crystal	system	method	remark	segregation energy relative to a substitutional site in bulk Cu (negative = favorable segregation) [eV]
Ag segregated at the Σ3 (112)[1-10] symmetric tilt grain boundary in fcc Cu	substituting for Cu 2.5 Å from the boundary plane, one solute atom per 0.63 nm²	r²SCAN	this method missed its lab check	-0.09